Relaxed structures from a DFT study of the reaction CH3CH(CH3)OH* → CH3C(CH3)OH* + H* on Ir(111) precovered with 2.9 CH2CHCH2 per nm²

They can include metastable forms and reference structures, such as a clean host or a free molecule. Learned potentials proposed many of the starting structures, and made any amorphous part.

A slab (C9H15Ir96), relaxed in rev-vdW-DF2 with the first 64 atoms held:
120
Lattice="10.9144 0 0 -5.4572 9.4522 0 0 0 30" pbc="T T F"
Ir 1.364 0.788 6
Ir 4.093 0.788 6
Ir 6.822 0.788 6
Ir 9.55 0.788 6
Ir 0 3.151 6
Ir 2.729 3.151 6
Ir 5.457 3.151 6
Ir 8.186 3.151 6
Ir -1.364 5.514 6
Ir 1.364 5.514 6
Ir 4.093 5.514 6
Ir 6.822 5.514 6
Ir -2.729 7.877 6
Ir 0 7.877 6
Ir 2.729 7.877 6
Ir 5.457 7.877 6
Ir 0 0 8.228
Ir 2.729 0 8.228
Ir 5.457 0 8.228
Ir 8.186 0 8.228
Ir -1.364 2.363 8.228
Ir 1.364 2.363 8.228
Ir 4.093 2.363 8.228
Ir 6.822 2.363 8.228
Ir -2.729 4.726 8.228
Ir 0 4.726 8.228
Ir 2.729 4.726 8.228
Ir 5.457 4.726 8.228
Ir -4.093 7.089 8.228
Ir -1.364 7.089 8.228
Ir 1.364 7.089 8.228
Ir 4.093 7.089 8.228
Ir 0 1.575 10.456
Ir 2.729 1.575 10.456
Ir 5.457 1.575 10.456
Ir 8.186 1.575 10.456
Ir -1.364 3.938 10.456
Ir 1.364 3.938 10.456
Ir 4.093 3.938 10.456
Ir 6.822 3.938 10.456
Ir -2.729 6.301 10.456
Ir 0 6.301 10.456
Ir 2.729 6.301 10.456
Ir 5.457 6.301 10.456
Ir -4.093 8.665 10.456
Ir -1.364 8.665 10.456
Ir 1.364 8.665 10.456
Ir 4.093 8.665 10.456
Ir 1.364 0.788 12.684
Ir 4.093 0.788 12.684
Ir 6.822 0.788 12.684
Ir 9.55 0.788 12.684
Ir 0 3.151 12.684
Ir 2.729 3.151 12.684
Ir 5.457 3.151 12.684
Ir 8.186 3.151 12.684
Ir -1.364 5.514 12.684
Ir 1.364 5.514 12.684
Ir 4.093 5.514 12.684
Ir 6.822 5.514 12.684
Ir -2.729 7.877 12.684
Ir 0 7.877 12.684
Ir 2.729 7.877 12.684
Ir 5.457 7.877 12.684
Ir 2.734 0.016 14.893
Ir 5.477 0.004 14.908
Ir 8.203 0.01 14.923
Ir 10.899 0.002 14.945
Ir 1.373 2.354 14.911
Ir 4.101 2.363 14.922
Ir 6.83 2.351 14.916
Ir 9.555 2.35 14.925
Ir -0.001 4.704 14.889
Ir 2.741 4.733 14.928
Ir 5.449 4.714 14.901
Ir 8.184 4.704 14.891
Ir -1.364 7.085 14.881
Ir 1.379 7.086 14.904
Ir 4.086 7.101 14.926
Ir 6.815 7.09 14.898
Ir 1.355 3.962 17.031
Ir 6.799 3.954 17.05
Ir -1.363 8.614 17.045
Ir 5.471 1.527 17.148
Ir -2.726 6.293 17.071
Ir -0.027 6.291 17.057
Ir 5.501 6.284 17.062
Ir -4.055 8.65 17.069
Ir 1.346 8.661 17.061
Ir 0.063 1.597 17.171
Ir 2.761 1.56 17.169
Ir 8.165 1.609 17.155
Ir -1.364 3.948 17.166
Ir 4.086 3.946 17.163
Ir 2.718 6.285 17.168
Ir 4.14 8.667 17.187
C 4.893 1.292 19.186
C 3.556 1.951 19.165
C -0.072 2.327 19.18
C 8.334 2.275 19.182
C -1.342 3.109 19.162
C 3.666 3.436 19.195
C 2.695 6.478 19.297
C 2.913 7.904 19.281
C 4.219 8.484 19.329
H 2.044 8.568 19.418
H 4.855 0.235 19.487
H 7.451 2.86 19.478
H 0.792 2.954 19.451
H 2.745 3.925 19.536
H 5.028 7.809 19.627
H 3.53 5.91 19.716
H 1.714 6.16 19.67
H 9.753 0.023 19.77
H -0.068 1.437 19.831
H 8.39 1.369 19.81
H 2.774 1.497 19.799
H 5.65 1.828 19.783
H 4.529 3.809 19.773
H -1.362 4.017 19.791
